VCs3F6 (P21/c) / r2SCAN+U / mean Bader charge on cesium atoms: 0.92 e / mean Bader charge on vanadium atoms: 2.12 e / mean Bader charge on fluorine atoms: -0.81 e
Ni4Co3Cr (I4/mmm) / r2SCAN meta-GGA / mean Bader charge on chromium atoms: 0.80 e / mean Bader charge on cobalt atoms: 0.07 e / mean Bader charge on nickel atoms: -0.25 e
CaLa2Mg6 (P6/mmm) / r2SCAN meta-GGA / mean Bader charge on calcium atoms: 1.17 e / mean Bader charge on lanthanum atoms: 0.56 e / mean Bader charge on magnesium atoms: -0.29 e
LaRh2GeBi (P4/nmm) / r2SCAN meta-GGA / mean Bader charge on lanthanum atoms: 1.56 e / mean Bader charge on rhodium atoms: -0.75 e / mean Bader charge on germanium atoms: -0.03 e / mean Bader charge on bismuth atoms: -0.04 e
Hg2Pt (P4/mmm) / r2SCAN meta-GGA / mean Bader charge on platinum atoms: -0.34 e / mean Bader charge on mercury atoms: 0.17 e
PSN (P21/c) / r2SCAN meta-GGA / mean Bader charge on lead atoms: 1.42 e / mean Bader charge on scandium atoms: 2.12 e / mean Bader charge on niobium atoms: 2.86 e / mean Bader charge on oxygen atoms: -1.30 e
AlGa2Ta (I-4m2) / r2SCAN meta-GGA / mean Bader charge on tantalum atoms: 0.26 e / mean Bader charge on gallium atoms: -0.63 e / mean Bader charge on aluminum atoms: 0.99 e
NiGe (P6/mmm) / r2SCAN meta-GGA / mean Bader charge on nickel atoms: -0.14 e / mean Bader charge on germanium atoms: 0.14 e
LiPrPtSn (F-43m) / r2SCAN meta-GGA / mean Bader charge on lithium atoms: 0.85 e / mean Bader charge on praseodymium atoms: 1.38 e / mean Bader charge on platinum atoms: -1.70 e / mean Bader charge on tin atoms: -0.53 e
C10H8Cl2N2OPb (C2) / r2SCAN+rVV10 / mean Bader charge on nitrogen atoms: -1.03 e / mean Bader charge on hydrogen atoms: 0.11 e / mean Bader charge on lead atoms: 1.35 e / mean Bader charge on carbon atoms: 0.19 e / mean Bader charge on oxygen atoms: -0.67 e / mean Bader charge on chlorine atoms: -0.71 e
Ga2Pd2Ca (P4/nmm) / r2SCAN meta-GGA / mean Bader charge on calcium atoms: 1.44 e / mean Bader charge on palladium atoms: -0.91 e / mean Bader charge on gallium atoms: 0.20 e
Sn3TiBa4Si12O36 (P312) / r2SCAN meta-GGA / mean Bader charge on barium atoms: 1.71 e / mean Bader charge on titanium atoms: 2.46 e / mean Bader charge on tin atoms: 2.71 e / mean Bader charge on silicon atoms: 3.33 e / mean Bader charge on oxygen atoms: -1.60 e
C13H11CuNO4 (Cc) / r2SCAN+rVV10 / mean Bader charge on nitrogen atoms: -1.27 e / mean Bader charge on hydrogen atoms: 0.17 e / mean Bader charge on copper atoms: 1.20 e / mean Bader charge on carbon atoms: 0.24 e / mean Bader charge on oxygen atoms: -1.23 e
PdMg2Sc2 (I4/mmm) / r2SCAN meta-GGA / mean Bader charge on scandium atoms: 1.33 e / mean Bader charge on magnesium atoms: -0.27 e / mean Bader charge on palladium atoms: -2.13 e
Sn2AuNi2Sb2 (R-3m) / r2SCAN meta-GGA / mean Bader charge on nickel atoms: -0.26 e / mean Bader charge on gold atoms: -0.82 e / mean Bader charge on tin atoms: 0.57 e / mean Bader charge on antimony atoms: 0.10 e
Cs3GeF7 (P4/mbm) / r2SCAN meta-GGA / mean Bader charge on cesium atoms: 0.93 e / mean Bader charge on germanium atoms: 2.79 e / mean Bader charge on fluorine atoms: -0.80 e